DFT results

bare Si0.5Ge0.5(100), with buckled dimers (p(2×2)), reaction SiCl4 → SiCl3* + Cl*, 1.22 nm² cell by optB88-vdW//r²SCAN+rVV10 (remark: r2SCAN+rVV10 missed its lab check on barriers; a lower path may exist; one random arrangement of the alloy; the saddle covers only part of the step) => activation barrier from the adsorbed state 0.43 eV, E$_{TS}$ − E(separated reactants) -0.13 eV